An O atom (neighbours Zn at 1.90 Å (which has 4 O), In at 2.08 Å (4 O), Zn at 2.16 Å (4 O), In at 2.23 Å (5 O); 3.98 Å from the defect) at an O vacancy (charge +2; the missing O was bonded to 3 In and 1 Zn; nearest metals In at 2.4 Å, In at 2.6 Å, Zn at 2.8 Å, In at 3.2 Å and Zn at 3.3 Å) in low-density a-InGaZnO4 model with ρ = 5.24 g·cm⁻³ (spectrum broadened by 1 eV, photon energies calibrated using the experimental ZnO peak) was studied in LAK with a full core hole on r2SCAN geometries (remark: such values missed their lab check; a learned potential made the glass; includes a lasting rearrangement of the glass), where its O K-edge XANES onset energy at σ = 0.25 Mb equals 531.44 eV, its O K-edge XAS centroid (528–548 eV) equals 538.21 eV, its energy position of peak 1 of 3 in the O K-edge X-ray absorption near-edge structure equals 533.3 eV, its photon energy of O K-edge absorption peak 2 of 3 equals 537.0 eV and its position of the 3rd of 3 oxygen K-edge X-ray absorption peaks equals 544.3 eV.
An O atom (neighbours Ga at 1.86 Å (which has 5 O), Zn at 1.91 Å (4 O), In at 2.06 Å (5 O); 2.53 Å from the defect) at an O vacancy (charge +2; the missing O was bonded to 1 In and 2 Ga; nearest metals In at 1.8 Å, Ga at 1.9 Å, Ga at 2.2 Å, Ga at 3.5 Å and Zn at 3.7 Å) in amorphous In-Ga-Zn oxide (In:Ga:Zn = 1:2:1) (1 eV broadening, energy scale calibrated to ZnO's measured peak) was studied in LAK with a full core hole on r2SCAN geometries (remark: such values missed their lab check; a learned potential made the glass; includes a lasting rearrangement of the glass), where its O K-edge XANES onset energy at σ = 0.25 Mb equals 531.44 eV, its O K-edge XAS centroid (528–548 eV) equals 538.90 eV, its energy position of peak 1 of 4 in the O K-edge X-ray absorption near-edge structure equals 534.9 eV, its photon energy of O K-edge absorption peak 2 of 4 equals 538.5 eV, its position of the 3rd of 4 oxygen K-edge X-ray absorption peaks equals 541.2 eV and its photon energy of the 4th of 4 absorption maxima at the oxygen K edge equals 543.8 eV.